First-principles data

* BaMnO2I (Cmcm): r2SCAN mean Mn spin magnetic moment including the spin polarization it induces 3.95 μB
* Hg3MnO2F6 (P-3m1): r2SCAN+U+rVV10 mean Mn spin magnetic moment including the spin polarization it induces 3 μB
* 4H-BaMnO3: r2SCAN mean Mn spin magnetic moment including the spin polarization it induces 2.86 μB
* monoclinic MgFeCr4O8 (#8): r2SCAN mean Fe spin magnetic moment including the spin polarization it induces 3.89 μB
* tetragonal SrCoAgGe (#129): r2SCAN (remark: With all its spins parallel, the crystal lies 11 meV per spin above this order in r2SCAN, which is far less than in the model. So its spins don't follow the model, and none of these values can be relied on) mean Co spin magnetic moment including the spin polarization it induces 1.18 μB
* Cr4RuRh (F-43m): r2SCAN (remark: With all its spins parallel, the crystal lies 0.21 meV per spin above this order in r2SCAN, which is far less than in the model. So its spins don't follow the model, and none of these values can be relied on) mean Cr spin magnetic moment including the spin polarization it induces 0.22 μB
* CsKCo2Cl8 (P-1): r2SCAN+U+rVV10 mean Co spin magnetic moment including the spin polarization it induces 4 μB
* tetragonal DyCrO4 (#98): r2SCAN+U mean Cr spin magnetic moment including the spin polarization it induces 1 μB
* hexagonal K3YIr2O9 (#194): r2SCAN mean Ir spin magnetic moment including the spin polarization it induces 2.38 μB
* Pd2RuF8 (C2/m): r2SCAN mean Pd spin magnetic moment including the spin polarization it induces 2 μB, mean Ru spin magnetic moment including the spin polarization it induces 2 μB
* hexagonal Co3Si (#194): r2SCAN mean Co spin magnetic moment including the spin polarization it induces 1.31 μB
* tetragonal NdFe2Si2 (#139): r2SCAN mean Fe spin magnetic moment including the spin polarization it induces 2.54 μB
* KGd2CuSe4 (Cmcm): r2SCAN+rVV10 mean Gd spin magnetic moment including the spin polarization it induces 7 μB
* orthorhombic CsGdMgTe3 (#63): r2SCAN+rVV10 mean Gd spin magnetic moment including the spin polarization it induces 7 μB
* triclinic NiSnOS (#2): r2SCAN (remark: Some of its fitted couplings may be false, so none of these values can be relied on) mean Ni spin magnetic moment including the spin polarization it induces 1.8 μB
* cubic Ba2LuOsO6 (#225): r2SCAN mean Os spin magnetic moment including the spin polarization it induces 2.85 μB